Simulation summary

formula	symmetry	theory	shear modulus [GPa]	Young's modulus [GPa]
Ag$_{2}$Au$_{4}$Pt$_{3}$	P$\bar{3}$m1	r2SCAN+rVV10	39	110